DFT results

Task: estimate the PET-OMat-S (machine-learned potential) result for CdZn2Te3 in C222 (remark: without LO-TO splitting).
Answer: highest zone-center phonon frequency 176 cm⁻¹

Q: What does SevenNet-l3i5 (machine-learned potential) give for monoclinic PtNi₃GeSi₃ in Pm, No. 6 (uniaxially strained by -3% along [001])?
A: The energy relative to the unstrained cell is 3.278 meV/atom and the uniaxial stress, positive in tension is -2.606 GPa.